## InGaZnO$_{4}$ (amorphous, quench rate = 3 K/ps), Ga atom (bonded to 5 O; 3.42 Å from the defect) at an O vacancy (charge +2; the missing O was bonded to 3 In and 1 Zn; nearest metals In at 2.2 Å, In at 2.3 Å, In at 2.6 Å, Zn at 2.7 Å and Ga at 3.1 Å)
r²SCAN results
remark: such values missed their lab check; a learned potential made the glass; the sign means little, as η is near 1
⁷¹Ga quadrupolar coupling constant C_Q: 21.9 MHz
EFG asymmetry parameter η: 0.92

## S substituting for Ni at the NiAl(110)/Ta-terminated WC-type TaN(0001) coincidence interface, substitutional on Ni (0.6 Å from the interface plane, one solute per 1.51 nm²), 13:20 commensurate cells, misorientation 16.1°, TaN strains 1.5% and -0.6%
r²SCAN results
remark: not checked against measurements; an idealized interface, with no sites tried inside the TaN
segregation energy relative to a substitutional site in bulk NiAl (negative = favorable segregation): -1.90 eV

## the aqueous oxidation of the Ga-Sb bond of GaCl2(H2O)-SbH2 (a cluster model of GaSb) by H2O2, 3 further explicit waters, etchant at 1 mol/L, multistep oxidation
ωB97M-V/SMD//B3LYP-D4 results
remark: this method missed its lab check; B3LYP-D4 and ωB97M-V disagree, so the saddle may be misplaced; probably too high, as this functional overestimates saddles with a long O-O bond; the metal has fewer neighbors than in many solids, so may react far more easily than its film; the metal may hold too few waters; ωB97M-V's barriers on metals are below measured ones
contribution of the gas-phase electronic energy to Δ‡G at T = 25 °C: -9.8 kJ mol⁻¹
ΔΔG‡_solv (continuum model, 25 °C): 71.0 kJ mol⁻¹
zero-point component ΔE$_{ZPE}$ of the Gibbs activation energy at 25 °C: -2.6 kJ mol⁻¹
thermal enthalpy correction to ΔG‡ (excluding ZPE) at 25 °C: 0.3 kJ mol⁻¹
−TΔS contribution to ΔG‡ at 25 °C: 52.3 kJ mol⁻¹

## sulfur at the coincidence-lattice interface of rhodium (111) with the aluminum-terminated (0001) face of α-phase Al$_{2}$O$_{3}$, solute coverage 1 atom per 0.75 nm², 3:1 coincidence cell, 30° rotation, Al$_{2}$O$_{3}$ strained -2.2% and -2.2%
RPBE results
remark: the same calculation in r2SCAN missed its lab check; an idealized interface, with no sites tried inside the Al2O3; the cell's two interfaces act on each other across the thin layer
Rice-Wang change in cleavage work per impurity atom (negative when embrittling), impurity left on the Rh side of the cleaved interface: -2.18 eV

## adsorbed cyclo[CH(SiH$_{2}$)CHCHCHCH] on the Ru/Si-terminated CsCl-type RuSi(110) surface
RPBE//rev-vdW-DF2 results
remark: the same calculation in rev-vdW-DF2 missed its lab check
formation energy relative to SiH$_{4}$(g), CH$_{4}$(g) and H$_{2}$(g): 5.99 eV

## the reaction MoO2Cl2* + H* → MoO2Cl* + HCl* on Mo(110)
rev-vdW-DF2 results
remark: this method missed its lab check; probably too high; only an estimate, as no saddle converged
activation energy relative to the separately adsorbed reactants: 2.47 eV

## gas-phase oxygen atom transfer reaction MoO$_{2}$F$_{2}$ + CO → MoOF$_{2}$ + CO$_{2}$
CCSD(T)//ωB97X-D3(BJ) results
remark: the same calculation in ωB97M-V missed its lab check on activation energies; its basis overbinds saddles with such heavy atoms, so the barrier is probably too low
enthalpy of activation at 298 K (triplet pathway, from separated reactants): 311.0 kJ mol⁻¹

## dissociation of adsorbed Al(N(CH$_{3}$)$_{2}$) into adsorbed Al and adsorbed N(CH$_{3}$)$_{2}$ on Al/Ir-terminated IrAl(110)
r2SCAN+rVV10//rev-vdW-DF2 results
remark: this method puts whole depositions too far uphill
reaction energy at infinite separation of the adsorbed species: 0.92 eV

## (0001)-oriented β-Si$_{3}$N$_{4}$ with surface concentrations of 6.0 × 10¹⁴ NH$_{2}$/cm² and 6.0 × 10¹⁴ NH/cm², C atom (in C2H5Zn; bonded to 2 H, C and Zn) of the adsorbed product of the step N-H* + ZnEt2 → N-ZnEt* + C2H6, surface coverage 0.67 nm⁻²
HSE06 ΔSCF on r2SCAN+rVV10 geometries results
remark: not checked against measurements; the product may have lower forms
core-level C 1s binding-energy shift (relative to C bonded to 2 H, C and Zn in gaseous ZnEt2): -2.02 eV

## clean Ru(0001), surface Ru atom (bonded to H and 9 Ru, and to S of the adsorbate; 0.1 Å above the adsorbate-free surface's top heavy atom) beside reacted MeSH (split into CH3S (on Ru) and H (on Ru)), surface coverage 0.99 nm⁻²
RPBE ΔSCF on r2SCAN+rVV10 geometries results
remark: its lab check passed, but had no case like this; other products may be lower
BE(Ru 3d5/2) relative to the Fermi edge with single-line experimental calibration: 279.79 eV
Ru 3d5/2 binding energy shift relative to the substrate peak: -0.20 eV

## diamond cubic Si (Fd-3m, #227), As–As complex (As$_{Si}$–As$_{Si}$), ground-state configuration in each charge state
HSE06 results
hydrostatic strain-induced shift in formation energy for charge state q = 0 at ΔV/V = -1.5%: 49 meV
hydrostatic strain-induced shift in formation energy for charge state q = 0 at ΔV/V = +1.5%: -52 meV
change in defect formation energy at -2% biaxial strain in the (001) plane, most favorable orientation, charge state 0: 57 meV
change in defect formation energy at +2% biaxial strain in the (001) plane, most favorable orientation, charge state 0: -111 meV
ΔE$_{form}$ (-1% strain, uniaxial stress ∥ [110], q = 0, most stable orientation): -14 meV
ΔE$_{form}$ (+1% strain, uniaxial stress ∥ [110], q = 0, most stable orientation): -55 meV

## interfacial Zn in the Cu(111)/Si$_{3}$N$_{4}$(0001) coincidence interface (beta polymorph of Si$_{3}$N$_{4}$), solute coverage 1 atom per 0.50 nm², 9:1 coincidence cell, 0° rotation, Si$_{3}$N$_{4}$ strained -0.3% and -0.3%
PBEsol results
remark: the same calculation in r2SCAN missed its lab check; an idealized interface, with no sites tried inside the Si3N4; the conductor would break within itself first; the fracture surfaces are metastable
Rice-Wang change in cleavage work per impurity atom (negative when embrittling), impurity left on the Cu side of the cleaved interface: -0.22 eV

## NH3 adsorbed on fluorinated anatase TiO2(101), with 5.2 terminal F and 5.2 bridging F per nm², coverage 0.86 per nm², intact
r2SCAN+rVV10 results
remark: not checked against measurements
adsorbate binding energy E$_{b}$ (more negative = stronger binding): -0.77 eV

## In-Ga-Zn oxide (amorphous, 1:1:4 metal atomic ratio), O atom (bonded to 1 In and 3 Zn; 3.41 Å from the defect) at interstitial H (charge +1; as a hydroxyl; nearest metals Zn at 2.3 Å, Ga at 2.5 Å, Zn at 2.5 Å, In at 2.6 Å and Zn at 2.9 Å)
HSE06 on r2SCAN geometries results
remark: such values missed their lab check; a learned potential made the glass; includes a lasting rearrangement of the glass
¹⁷O quadrupolar coupling constant C_Q: -2.78 MHz

## transition state of the gas-phase ligand exchange Ir(acac)(CO)2 + AlCl3 → IrCl(CO)2 + Al(acac)Cl2, singlet path, step 1 of 2; acac: acetylacetonate
ωB97X-D3(BJ) results
separation of the aluminum and oxygen atoms between which the reaction forms a bond: 1.80 Å
Mayer bond order of the Al–O bond formed in the reaction: 0.71

## an isolated pair of neutral Ne and Cr atoms, lowest electronic state found, classical scattering by the repulsive part of the potential, by centre-of-mass energy
scalar-relativistic PBE0 results
remark: not checked against measurements
momentum-transfer cross section at 100 eV: 2.58 Å²
momentum-transfer cross section at 300 eV: 1.37 Å²
momentum-transfer cross section at 1000 eV: 0.654 Å²
momentum-transfer cross section at 3000 eV: 0.290 Å²

## gaseous WH2Cl3, name: trichlorodihydridotungsten
binary-encounter-Bethe (BEB) theory on Hartree-Fock orbitals with an ωB97M-V threshold results
remark: not checked against measurements; Hartree-Fock's electronic state may differ from DFT's; a structure keeps a stray imaginary mode
Maxwellian-averaged ionization rate coefficient at an electron temperature of 2 eV: 2.7e-16 m³/s
Maxwellian-averaged ionization rate coefficient at an electron temperature of 3 eV: 2.4e-15 m³/s
Maxwellian-averaged ionization rate coefficient at an electron temperature of 5 eV: 1.7e-14 m³/s
Maxwellian-averaged ionization rate coefficient at an electron temperature of 10 eV: 9.5e-14 m³/s

## Zn-W co-doped wurtzite AlN with 12.5% Zn and 4.17% W on the cation sites, single-domain, fully relaxed Al$_{40}$Zn$_{6}$W$_{2}$N$_{48}$ supercell, one special quasi-random structure
PBEsol results
remark: the same calculation in r2SCAN+rVV10 missed its lab check
piezoelectric tensor component d$_{33}$: 7.8 pm/V
piezoelectric tensor component d$_{31}$: -3.1 pm/V
piezoelectric tensor component d$_{15}$: -3.3 pm/V
effective thin-film piezoelectric constant d33,f, clamped in plane, along c: 5.56 pm/V

## BaGe (Cmcm, #63), r2SCAN cell and atomic positions, with b > a > c
r2SCAN + spin-orbit coupling results
resistivity–mean free path product for transport along a, constant-λ approximation: 74.6 ×10⁻¹⁶ Ω m²
ρ₀λ product along b (constant mean free path approximation): 233 ×10⁻¹⁶ Ω m²
ρ₀λ product along c (constant mean free path approximation): 43.2 ×10⁻¹⁶ Ω m²
ρ$_{0λ}$ from the directionally averaged conductivity in the constant-mean-free-path approximation: 73.5 ×10⁻¹⁶ Ω m²

## gas-phase dissociation SnMe2(SiH3) → SnMe2 + SiH3
PBE0-D3(BJ)//ωB97X-D3(BJ) results
remark: not checked against measurements
ΔE$_{diss}$(0 K): 1.70 eV

## gaseous GeF3⁻, singlet, anion of: trifluorogermyl radical
ωB97X-D3(BJ) results
vibrational wavenumber in the harmonic approximation (mode 1 out of 6, lowest first): 213 cm^-1
vibrational wavenumber in the harmonic approximation (mode 2 out of 6, lowest first): 216 cm^-1
vibrational wavenumber in the harmonic approximation (mode 3 out of 6, lowest first): 283 cm^-1
vibrational wavenumber in the harmonic approximation (mode 4 out of 6, lowest first): 539 cm^-1
vibrational wavenumber in the harmonic approximation (mode 5 out of 6, lowest first): 540 cm^-1
vibrational wavenumber in the harmonic approximation (mode 6 out of 6, lowest first): 588 cm^-1

## reactant complex (RC) for the ligand-exchange reaction CuCl + SiH$_{2}$I$_{2}$ → CuI + SiH$_{2}$ClI in the gas phase, singlet state
PBE0-D3(BJ)//ωB97X-D3(BJ) results
remark: not checked against measurements
H − H(separated reactants) at 298 K: -106.3 kJ mol⁻¹

## Ta at the coincidence interface of Cu(111) with Si-terminated 3C-SiC(111), one solute atom per 0.72 nm², matched at 13:9 surface cells, rotated by 13.9°, SiC strained by -1.4% and -1.4%
RPBE results
remark: the same calculation in r2SCAN missed its lab check; an idealized interface, with no sites tried inside the SiC; the conductor would break within itself first
Rice-Wang change in cleavage work per impurity atom (negative when embrittling), impurity left on the Cu side of the cleaved interface: 0.76 eV

## 3C-SiC, substitutional As on the Si site, 1E20 defects/cc, defect charge +1, free-carrier scattering off
r2SCAN + T-matrix and Boltzmann transport results
remark: this method missed its lab check on dopants that give free carriers; may not be converged in the phonon mesh
LTC at 300 K with the defect modelled solely by its mass difference ΔM: 264 W/(m K)

## monoclinic ZrO$_{2}$, substitutional C on the O site, charge -1, spin 1/2, on the O site with 4 Zr at a mean 2.21 Å, about C1 symmetry, nucleus: O with 4 Zr at 2.14 to 2.28 Å, 2.68 Å from the atom with the most spin
HSE06 results
remark: this charge is never the stable one
¹⁷O isotropic hyperfine coupling constant: -6.13 MHz
oxygen-17 anisotropic hyperfine constant b, defined by A∥ = a + 2b: -4.30 MHz
¹⁷O quadrupole coupling constant: -0.79 MHz
EFG asymmetry parameter η: 0.58
net spin within the atom's Voronoi cell: 0.024 electrons
site-projected net spin of s character (PAW sphere): 0.001 electrons

## Hf$_{0.5}$Zr$_{0.5}$O$_{2}$:Ba (Pca2₁, 3.12% cation-site substitution, 1.56% of O sites vacant for charge balance), (111) film, in-plane biaxial strain -1%, a single quasi-random Zr$_{16}$Hf$_{15}$BaO$_{63}$ configuration
r2SCAN+rVV10 results
remark: not checked against measurements
a: 5.247 Å
cell parameter b: 5.025 Å
cell parameter c: 5.069 Å

## perovskite SrZrO3, stress-free, space group Pnma, pseudocubic axes a ≤ b ≤ c
PBEsol on r2SCAN+rVV10 geometries results
remark: this method missed its lab check
electronic contribution to the permittivity along a: 4.65
ε^∞_bb: 4.68
ε$_{∞}$ (E ∥ c): 4.68

## an isolated pair of neutral Ne and Ga atoms, lowest electronic state found, relative to the separate atoms
scalar-relativistic PBE0 results
remark: not checked against measurements
interaction energy at a separation of 1 Å: 48.77 eV
interaction energy at a separation of 1.1 Å: 29.71 eV
interaction energy at a separation of 1.2 Å: 18.45 eV
interaction energy at a separation of 1.3 Å: 11.73 eV
interaction energy at a separation of 1.4 Å: 7.645 eV
interaction energy at a separation of 1.5 Å: 5.109 eV

## gaseous ZnMe2(SMe2), name: (dimethyl sulfide)dimethylzinc
binary-encounter-Bethe (BEB) theory on Hartree-Fock orbitals with an ωB97M-V threshold results
remark: not checked against measurements
total ionization cross section at an incident electron energy of 70 eV: 18.5 Å²
total ionization cross section at an incident electron energy of 100 eV: 17.9 Å²
total ionization cross section at an incident electron energy of 200 eV: 14.3 Å²
total ionization cross section at an incident electron energy of 500 eV: 8.59 Å²
total ionization cross section at an incident electron energy of 1000 eV: 5.30 Å²

## In-Ga-Zn oxide (amorphous, 5:1:3 metal atomic ratio), In atom (with a share of the trapped electrons; neighbours O at 2.11, 2.16, 2.20 and 2.42 Å; nearest metal In at 2.92 Å; 1.77 Å from the defect) at an O vacancy (charge 0; the missing O was bonded to 3 In and 1 Zn; nearest metals In at 1.7 Å, In at 1.8 Å, In at 2.7 Å, Zn at 2.7 Å and In at 3.6 Å)
r²SCAN results
remark: such values missed their lab check, which had only other elements; a learned potential made the glass; the sign means little, as η is near 1
C_Q(¹¹⁵In): 188 MHz
EFG asymmetry parameter η: 0.90

## dehydrated a-SiO$_{2}$ (1.4 free OH nm⁻², strained and exposed Si), MoCl5 adsorbed on a full inhibitor layer of butanethiol (bound by BuSH → C4H9S* + H*; 0.7 per nm²), in-plane cell area 1.45 nm², pressure of the gas 10 Pa
transition-state theory on rev-vdW-DF2//r2SCAN+rVV10 results
remark: not checked against measurements; one patch of a glass that a learned potential made; the slab has a lower form; with estimated vibrations
log10(θ) at adsorption-desorption equilibrium for the intact molecule, 400 °C, reactions ignored: -9.5

## three-Ga-backed N dangling-bond trap near SiO$_{2}$ on polar-face GaN, 0.9 Å into the GaN from interface 2, the N face, (000-1), of GaN against SiO2, total charge 0, reaction: N• + H2 → N-H + H
HISS results
remark: one path at one site in one model; not checked against measurements
reaction energy: -0.48 eV